Task: estimate the PET-OMat-S (machine-learned potential) result for Fe9NiPtPd (Pm) (remark: without LO-TO splitting).
Answer: highest zone-center phonon frequency 280 cm⁻¹

Task: estimate the SevenNet-l3i5 (machine-learned potential) result for Zn$_2$SeTe (P3m1) (ε_[0001] = +1%, uniaxial).
Answer: lowest optical phonon at the zone centre (negative if imaginary) 47.73 cm⁻¹